Computed values

According to ωB97M-V/SMD//B3LYP-D4, the Ge-Ge bond-breaking step in germanium etching by aqueous F⁻ (cluster model GeH2F-GeH3) (plus 3 explicit H2O, etchant conc. 1 M, proceeding associatively on a path other than the lowest found) (remark: this method missed its lab check; rough, as a constrained structure stands in for a saddle; ωB97M-V's barriers for Ge and SiGe are far above those from measured etch rates) has an effective activation Gibbs energy at 25 °C (maximum rise above the lowest preceding minimum, reactants included) of 127.0 kJ mol⁻¹.

At the RPBE//rev-vdW-DF2 level, SiH3I(ads) → SiH3(ads) + I(ads) on Si-terminated RhSi(011) (MnP type, axes b < a < c) (remark: no saddle was found on the path) shows a peak energy of the proposed reaction pathway with respect to the gaseous reactant of 0.19 eV.